Computed values

W2MoS6 (Cm) (-1.2% biaxial strain in the (001) plane) was studied in PET-OMat-S+D3(BJ) (machine-learned potential) (remark: without LO-TO splitting), where its top zone-centre optical mode equals 441 cm-1. Ga3Al2NSb4 (R3m) was studied in PBEsol (remark: without LO-TO splitting), where its top zone-centre optical mode equals 580 cm-1. Within PET-OMAD-S (machine-learned potential), ordered In0.2Al0.8As0.2Sb0.8 (R3m) (remark: without LO-TO splitting) is found to have a top zone-centre optical mode of 347 cm-1. Within PBEsol, ordered LuTe0.5S0.5 (R-3m) (remark: without LO-TO splitting) is found to have a top zone-centre optical mode of 324 cm-1. HfSeTe (P3m1) (+2% biaxial strain in the (0001) plane) was studied in optB88-vdW (remark: without LO-TO splitting), where its top zone-centre optical mode equals 180 cm-1. Sr6ZrO8 (Fm-3m) was studied in PET-OMAD-S (machine-learned potential) (remark: without LO-TO splitting), where its top zone-centre optical mode equals 549 cm-1. BaCuBi (P-6m2) was studied in AM05 (remark: without LO-TO splitting), where its top zone-centre optical mode equals 167 cm-1. ScGaAl2N4 (P3m1) (+1% uniaxial strain along [0001]) was studied in r²SCAN (remark: without LO-TO splitting), where its top zone-centre optical mode equals 779 cm-1.